1. heavily Se-doped GaN (P6₃mc) at a doping level of 6.1×10²⁰ cm⁻³ (1.39% of N replaced), periodically repeated neutral dopants, lattice constants fixed at the undoped r2SCAN values, no SOC: LAK on r²SCAN geometries (remark: the same calculation in HSE06 missed its lab check) theoretical energy gap change due to doping, between the band edges of host character -0.004 eV
2. InAs (F-43m) with Te on 6.25% of the As sites (1.1×10²¹ cm⁻³), periodic array of neutral dopants, at the undoped r2SCAN+rVV10 lattice, no spin-orbit coupling: TASK on r²SCAN geometries (remark: the same calculation in HSE06 missed its lab check) theoretical energy gap change due to doping, between the band edges of host character 0.055 eV
3. 1.85 at.% Ga-substituted Si (Fd-3m, impurity density 9.2×10²⁰ cm⁻³), periodically repeated neutral dopants, lattice constants fixed at the undoped r2SCAN values, no SOC: HSE06 on r²SCAN geometries (remark: this method missed its lab check) theoretical energy gap change due to doping, between the band edges of host character -0.146 eV
4. InGaZnO4:Ti (R3m) at a doping concentration of 7.7×10²⁰ cm⁻³ (6.25% of Ga replaced), layered Ga/Zn ordering, periodically repeated neutral impurities, r2SCAN lattice of the pure host crystal, spin-orbit coupling not included: TASK on r²SCAN geometries (remark: the same calculation in HSE06 missed its lab check; dopant states pin the Fermi level, so the carrier count is an estimate) theoretical energy gap change due to doping, between the band edges of host character 0.050 eV
5. In2O3 (Ia-3) with La on 6.25% of the In sites (1.9×10²¹ cm⁻³), periodic array of neutral dopants, site beside 6 O, at the undoped r2SCAN lattice, site symmetry 2, no spin-orbit coupling: LAK on r²SCAN geometries (remark: the same calculation in HSE06 missed its lab check; another form is close in energy, and other methods may prefer it; other states lie between the host-like edges) theoretical energy gap change due to doping, between the band edges of host character 0.290 eV
6. SnO2 (P42/mnm) with Mo on 2.08% of the Sn sites (5.7×10²⁰ cm⁻³), periodic array of neutral dopants, at the undoped r2SCAN lattice, no spin-orbit coupling: LAK on r²SCAN geometries (remark: the same calculation in HSE06 missed its lab check; other states lie between the host-like edges) theoretical energy gap change due to doping, between the band edges of host character 0.068 eV
7. Ga-doped Si3Ge (P-4m2, 3.12% of Ge sites substituted, 3.8×10²⁰ cm⁻³), ordered alloy, periodic dopants in charge state q = 0, undoped lattice parameters from r2SCAN, w/o SOC: LAK on r²SCAN geometries (remark: the same calculation in HSE06 missed its lab check) theoretical energy gap change due to doping, between the band edges of host character -0.041 eV
8. Ga-doped Ge (Fd-3m, 3.12 at.% substitutional Ga, 1.4×10²¹ cm⁻³), periodic neutral impurities, r2SCAN lattice of the undoped host, spin-orbit coupling neglected, conduction band minimum taken at the L point: LAK on r²SCAN geometries (remark: the same calculation in HSE06 missed its lab check) theoretical energy gap change due to doping, between the band edges of host character -0.044 eV